First-principles data

Crystal & Symmetry & System & Theory & Remark & ΔE_f [eV atom⁻¹] & experimental value \\
\hline
Ga2NP & P3m1 & ordered P3m1 structure with 38% unlike-atom pairs & PBE & - & -0.19 & - \\
HfTaNb2N4 & P3m1 & - & LDA & doubtful: it includes the strain energy of another functional's geometry & -1.90 & - \\
CsNbWO6 & Imma & - & PBEsol & - & -2.49 & - \\
CoSi2 & I4/mmm & - & PBE & - & -0.11 & CoSi2 (Fm-3m): formation enthalpy = -24.6 kcal/mol (298 K) \\
TiSn2S6 & P-3m1 & - & PET-OMat-S+D3(BJ) (machine-learned potential) & - & -0.80 & - \\
Al4Sb2AsP & P-42m & - & LDA & doubtful: it includes the strain energy of another functional's geometry & -0.28 & - \\
In2AlAsSb2 & P3m1 & - & LDA & - & -0.15 & - \\
CrGeO4 & Cmmm & - & PBEsol & doubtful: it includes the strain energy of another functional's geometry & -1.86 & - \\
Ga3AlSb4 & P-4m2 & - & PBE & - & -0.16 & - \\
Al3AsSb2 & P3m1 & - & LDA & - & -0.27 & - \\
Co2PtPdNi4 & Pmmm & - & PBE & doubtful: it includes the strain energy of another functional's geometry & 0.02 & - \\
Pb2ZnSe3 & I4/mmm & - & PBE & - & -0.45 & - \\
NaRb3H4 & Pmmm & - & PBE & - & -0.12 & - \\
Al2B2N3As & Amm2 & - & PET-OMAD-S (machine-learned potential) & - & -0.37 & - \\
NaBiZr2O6 & P4mm & - & MACE-MPA-0 (machine-learned potential) & - & -2.66 & - \\
Li6BiAsO8 & P2 & - & PBEsol & - & -1.76 & - \\
HfNb3N4 & R-3m & - & PET-OMAD-S (machine-learned potential) & - & -1.37 & - \\
PbSiGe2 & P-4m2 & - & r2SCAN & - & 0.20 & - \\
AgNiPCl & R3m & - & SevenNet-0 (machine-learned potential) & - & -0.24 & - \\
AlCu & P-1 & - & r2SCAN & - & -0.24 & AlCu (η2, C2/m): formation enthalpy = -39.9 kJ/mol \\
CdCoMn4O8 & F-43m & - & PBE+U & - & -1.78 & - \\
Y2Mn2S7 & Fd-3m & - & LDA & doubtful: it includes the strain energy of another functional's geometry & -1.37 & - \\
SnSiC2 & Pmm2 & - & PBE & doubtful: it includes the strain energy of another functional's geometry & 0.77 & - \\
Mg2Co3Ni3C2 & Pmmm & - & LDA & doubtful: it includes the strain energy of another functional's geometry & -0.17 & - \\